DFT results

Formula & Symmetry & Functional & Colour CIELAB (L*) & Colour CIELAB (a*) & Colour CIELAB (b*) & Colour CIELAB (C*) \\
\hline
Sr$_{2}$Zn$_{4}$GaSn$_{3}$ & P$\bar{4}$m2 & DFT-r2SCAN & 78 & -1 & -3 & 4 \\